Calculated properties

Formula  Symmetry  System  Theory  Average electron effective mass [m_e]
Sc₃In₂N₅  R-3m  -1.2% isotropic strain within the (0001) plane  DFT-PBEsol  0.57
BAl₃As₄  Amm2  -  DFT (LDA)  0.13